hybrid DFT (HSE06) gives Ag2CdO4 in I41/amd a calculated band-gap energy of 1.98 eV. DFT (r2SCAN) gives Cs₂NaInH₆ in Fm-3m a mean atomic volume of 17.4 Å3/atom. DFT (r2SCAN) predicts that Na₈TiP₄ in Fd-3m has a minimum titanium–phosphorus bond distance d_min of 2.41 Å, a minimum sodium–titanium bond distance d_min of 2.90 Å and a minimum sodium–phosphorus bond distance d_min of 2.94 Å. DFT (r2SCAN) gives Cs₂LaAcO₄ in P2/m a minimum lanthanum–oxygen bond distance d_min of 2.48 Å, a minimum actinium–oxygen bond distance d_min of 2.54 Å and a minimum cesium–oxygen bond distance d_min of 3.14 Å.